DFT results

Co3Ga2Ge2 (Immm), (001) surface, ending in Ge over Co and, on the other side, ending in Ga over Co; r²SCAN; surface energy averaged over both terminations 1.68 J/m^2; average isotropic surface stress (positive = tensile) 1.8 N/m
Sr3Cu2O5 (#71), (112)-oriented surface, terminated by O over Cu and, on the other side, terminated by SrO over SrO; r²SCAN; surface energy averaged over both terminations 1.15 J/m^2; E − E_VBM of occupied surface states 0.21 eV; offset of the empty surface band minimum below the bulk CBM 0.27 eV; average isotropic surface stress (positive = tensile) 0.4 N/m
Cu2HgGeSeS3 (#8), (11-1)-oriented surface, terminated by a half-occupied layer of Hg over S and Cu; r²SCAN; surface energy averaged over both terminations 0.44 J/m^2; average isotropic surface stress (positive = tensile) -0.4 N/m
Hf5Al2C3 (#166), (0001)-oriented surface, terminated by Hf over C and, on the other side, terminated by Al over Hf and C; r²SCAN; surface energy averaged over both terminations 2.10 J/m^2; average isotropic surface stress (positive = tensile) 2.6 N/m
LaAg8Al4 (#139), (100)-oriented surface, terminated by a half-occupied layer of Ag over Ag and 4 Al and, on the other side, terminated by a half-occupied layer of Ag over LaAg4; r²SCAN; surface energy averaged over both terminations 1.15 J/m^2; average isotropic surface stress (positive = tensile) 1.2 N/m
Rh2Al5 (#194), (10-11)-oriented surface, terminated by Al over Al and 2 Rh and, on the other side, terminated by Al over 2 Rh; r²SCAN; surface energy averaged over both terminations 1.78 J/m^2; average isotropic surface stress (positive = tensile) 1.5 N/m
CaNi5 (#191), (10-11)-oriented surface, terminated by a half-occupied layer of Ni over Ni and Ni and, on the other side, terminated by a half-occupied layer of Ni over CaNi2; r²SCAN; surface energy averaged over both terminations 1.91 J/m^2; average isotropic surface stress (positive = tensile) 1.3 N/m
ordered ScTe0.5S0.5 (#160), (01-15)-oriented surface, terminated by Sc2S over Te and, on the other side, terminated by Te over Sc2S; r²SCAN; surface energy averaged over both terminations 0.70 J/m^2; average isotropic surface stress (positive = tensile) 1.7 N/m
ordered Sr0.25Ca0.75Te (#65), (221)-oriented surface, terminated by SrCaTe2 over Ca2Te2 and, on the other side, terminated by Ca2Te2 over SrCaTe2; r²SCAN+rVV10; surface energy averaged over both terminations 0.65 J/m^2; average isotropic surface stress (positive = tensile) 0.4 N/m
TaNbInC (P-6m2), (0001) surface, ending in In over Ta and, on the other side, ending in Ta over C; r²SCAN; surface energy averaged over both terminations 1.89 J/m^2; average isotropic surface stress (positive = tensile) 2.0 N/m
Mg2Pd3Sn (P-3m1), (0001) surface, ending in half a plane of Pd over Mg, Pd and Mg and, on the other side, ending in half a plane of Pd over Sn; r²SCAN; surface energy averaged over both terminations 1.25 J/m^2; average isotropic surface stress (positive = tensile) 1.5 N/m
BaMg4Sn2 (P42/mnm), (110) surface, ending in half a plane of Mg over Mg2Sn and, on the other side, ending in half a plane of Mg over Ba2Sn2; r²SCAN; surface energy averaged over both terminations 0.70 J/m^2; average isotropic surface stress (positive = tensile) 0.3 N/m